Computed values

[PBEsol] PbRhZrLi (space group F-43m, cubic): computed band gap = 1.3 eV
[HLE17] GaAl5 (space group P-3m1), (10-10) surface, 9.9 Å film: computed band gap = 0.0 eV
[HSE06] Zn3S2Te (010) surface (space group Imm2, orthorhombic), 11.9 Å film: computed band gap = 2.2 eV
[PBEsol] Sn4S5 (space group I4/m), (001) surface, 8.3 Å film: computed band gap = 0.0 eV
[HSE06] Ru6Hf2C (111) surface (space group Fm-3m, cubic), 13.7 Å film: computed band gap = 0.0 eV
[r2SCAN] Ag2AsSe3 (space group Imm2): computed band gap = 0.0 eV
[DD-RSH-CAM] MnMg2I6 (space group P-31m, trigonal): computed band gap = 5.0 eV
[PBEsol] GaVHf, film with its surfaces parallel to the (100) planes, about 9 Å thick (on the ordered crystal's own axes), with Si for the outermost Ga: computed band gap = 0.0 eV